Simulation summary

formula  symmetry  system  functional  remark  result
OsTlCl6  R-3m  neutral Tl vacancy, 32-atom cell  r2SCAN  doubtful  M_tot per cell 0.001 Bohr magnetons; max. atomic spin moment m_s 1.644 Bohr magnetons
V3Cr5  P4/mmm  -  HISS  -  electronic DOS in a window of about ±0.2 eV centered on the Fermi energy 0.476 states/eV per atom
rhombohedral Sb2SSe2  R3m, rhombohedral  Cl_S, on 1 of 7 sublattice sites  rVV10  -  substitutional energy -0.4 eV
Y2RhPd  Fm-3m  (110) surface, 4.8 Å film  PBEsol  doubtful  vacuum work function 3.2 eV
monoclinic Y5In3  C2/c, monoclinic  Zr_Y (6-fold site), on 1 of 20 sublattice sites  r2SCAN  -  a-axis length 13.63 Å; unit-cell edge length b 12.23 Å; c lattice constant 6.004 Å; avg. dopant–NN distance (6 neighbors) 3.040 Å; atomic volume change ΔΩ/Ω_0 -1.223 %
Ta6C3N  R3  Ge substituting for C (site 3 of 3), 1 in 12  r²SCAN+SOC  -  substitutional energy 4.5 eV
orthorhombic Cd3S2Te(010) slab  Imm2, orthorhombic  12.8 Å thick film  HSE06  -  specific surface energy 0.4 J m⁻²
6H-PbI2  P3m1  sheet, 1 layer  rev-vdW-DF2  -  electron affinity 4.0 eV
rhombohedral Cd2In2O5  R3m, rhombohedral  -  HSE06  -  calculated electronic band gap 1.6 eV
hexagonal Nb3Se4(0001) slab  P6_3/m, hexagonal  3.4 Å thick film  r2SCAN  -  electronic DOS in a window of about ±0.2 eV centered on the Fermi energy 0.818 states/eV per atom
Ta3Nb2Mo2P7  P3m1  neutral P vacancy (site 6 of 7), 42-atom cell, from the pure elements  PET-MAD-S 1.6 (machine-learned potential)  -  E_form 3.9 eV
orthorhombic IrCu2Al4  Cmmm, orthorhombic  v_Ir⁰, 28 atoms per supercell, pure elements as reference  HSE06  doubtful: it includes the strain energy of another functional's geometry  E_form 3.7 eV